First-principles data

crystal	symmetry	method	ΔH$_f$ [eV atom⁻¹]	observed
ThCo$_2$PrLaSrO$_8$	Pma2, No. 28	HSE06	-2.89	-
Ag$_4$La$_3$Li$_4$As$_6$	Cm, No. 8	r²SCAN	-0.93	-
Ca$_2$MgMn$_2$C$_5$N$_{10}$	C2/m, No. 12	r2SCANh	-0.69	-
MgF$_2$	Fd-3m, No. 227	r2SCAN+rVV10	-3.59	MgF2 (sellaite, P42/mnm): formation enthalpy -1124.2 kJ/mol (298.15 K)
La2O3	R-3c	r²SCAN	-3.63	La2O3 (A-type hexagonal, P-3m1): formation enthalpy -1793.7 kJ/mol, or -3.7181 eV/atom
ZnAl2SiN4	Pmn21	r2SCAN+rVV10	-1.36	-
Ga$_2$MgGeN$_4$	I-42m, No. 121	r²SCAN	-0.67	-
Ba4SrAs4	Cmce	r²SCAN	-1.35	-
Rb2Co3Ni6In6Sn5	R-3m	r2SCAN+rVV10	-0.16	-
BeCs$_2$I$_4$	P2$_1$/m, No. 11	r2SCAN+rVV10	-1.35	-
TiTa5Re10N24	C2	r²SCAN	-0.54	-
Ta$_2$Hf$_5$CsN$_8$	P-6m2, No. 187	r²SCAN	-1.52	-
W$_2$Ta$_2$As	P4/nmm, No. 129	r²SCAN	-0.24	-
AlZn$_2$LiO$_4$	Pmn2$_1$, No. 31	HSE06	-2.19	-
D019 Ir$_3$W	P6$_3$/mmc, No. 194	r²SCAN	-0.37	-
Sn$_2$BaTlN$_2$	P-3m1, No. 164	r2SCAN+rVV10	-0.16	-
GeMoO$_4$	P2$_1$2$_1$2, No. 18	r2SCAN+U	-1.91	-
Al$_8$ZnPt$_4$Ni$_6$Ti	I4/mmm, No. 139	r²SCAN	-0.77	-
Sn$_4$Zr$_5$O$_{15}$	P-1, No. 2	r²SCAN	-2.86	-
RhNiMg$_2$As$_2$	P-4m2, No. 115	r²SCAN	-0.46	-
BiWNbTi	P4/nmm, No. 129	r²SCAN	-0.09	-
GaZnCa$_2$	Pmc2$_1$, No. 26	r²SCAN	-0.39	-
ThSmGe$_2$	I4$_1$/amd, No. 141	r²SCAN	-0.92	-
PbBe$_8$Ge$_7$P$_{16}$	P-4, No. 81	r²SCAN	-0.30	-
Ga$_2$CdP$_4$H$_4$	I-4, No. 82	HSE06	-0.24	-
TmPS	Pnma	r2SCAN+rVV10	-1.83	-
Mg$_{18}$GeSe$_6$S$_{13}$	R3, No. 146	r2SCAN+rVV10	-1.53	-
Mo$_3$CsAs$_3$	P6$_3$/m, No. 176	r²SCAN	-0.28	-
Ti$_8$Rb$_3$N$_{12}$	P-3m1, No. 164	r²SCAN	-1.37	-
MnP-type NiSi	-	revTPSS	-0.58	formation enthalpy -85.772 kJ/mol, or -0.44448 eV/atom
Nb$_5$Ge$_3$B	P6$_3$/mcm, No. 193	r²SCAN	-0.63	-
Y2ZrO5	Pnma	r²SCAN	-3.82	-